Ti₄Mn₃Co (#47); DFT (r2SCAN); real relative permittivity (n² − k²) at 633 nm 3.2; Im(ε) at 633 nm 19
Zr4Co3Al16 (P4/mmm); DFT (r2SCAN); real relative permittivity (n² − k²) at 633 nm 1.0; Im(ε) at 633 nm 21
LaPtGe (#109); DFT (r2SCAN); real relative permittivity (n² − k²) at 633 nm -2.8; Im(ε) at 633 nm 12
Sc8P4S3 (C2/m); DFT (r2SCAN); real relative permittivity (n² − k²) at 633 nm 2.9; Im(ε) at 633 nm 5.1
HfTaMn (#107); DFT (r2SCAN); real relative permittivity (n² − k²) at 633 nm 8.5; Im(ε) at 633 nm 28
Ag₃O₄ (#14); DFT (r2SCAN); real relative permittivity (n² − k²) at 633 nm 12; Im(ε) at 633 nm 11
Y₄CuIn (#11); DFT (r2SCAN); real relative permittivity (n² − k²) at 633 nm -1.8; Im(ε) at 633 nm 17
Sr₃Au₂As₄ (#12); r2SCAN+rVV10; real relative permittivity (n² − k²) at 633 nm 8.9; Im(ε) at 633 nm 14
AcRh₃Sn₂ (#191); DFT (r2SCAN); real relative permittivity (n² − k²) at 633 nm -6.2; Im(ε) at 633 nm 19
Ti₃MnCo₂ (#123); DFT (r2SCAN); real relative permittivity (n² − k²) at 633 nm 14; Im(ε) at 633 nm 26
Ca₂Ni₃Al₉ (#63); DFT (r2SCAN); real relative permittivity (n² − k²) at 633 nm 12; Im(ε) at 633 nm 35
LaGeI (P-3m1); r2SCAN+rVV10; real relative permittivity (n² − k²) at 633 nm 2.1; Im(ε) at 633 nm 8.0
Mg₃Au₂ (#139); DFT (r2SCAN); real relative permittivity (n² − k²) at 633 nm -22; Im(ε) at 633 nm 15
MgAg₂Zn₃ (#12); DFT (r2SCAN); real relative permittivity (n² − k²) at 633 nm -21; Im(ε) at 633 nm 20
Sr₃LaB₂₄ (#65); DFT (r2SCAN); real relative permittivity (n² − k²) at 633 nm 7.6; Im(ε) at 633 nm 0.65
RhIrGa₄ (#141); DFT (r2SCAN); real relative permittivity (n² − k²) at 633 nm -9.2; Im(ε) at 633 nm 8.8